First-principles data

DFT (r2SCAN) run on La on Ti's site in amorphous Ti38B25N37, mean over sites (remark: not checked against measurements; a learned potential made the glass) finished: substitutional formation energy referenced to bulk La and bulk Ti = 2.27 eV
BEEF-vdW on rescaled rev-vdW-DF2 geometries run on one germanium atom incorporated substitutionally on the titanium sublattice 1.0 Å beneath the C49-TiSi₂(021) surface terminated by silicon, a < c < b setting, Ge displaced off-site (remark: the same calculation in rev-vdW-DF2 missed its lab check on pure metals; the real surface would probably be partly covered by its own adatoms; metastable, as the impurity lies lower away from the site) finished: substitutional energy of Ge at the Ti site (μ_Ge and μ_Ti from the pure solids) = 2.55 eV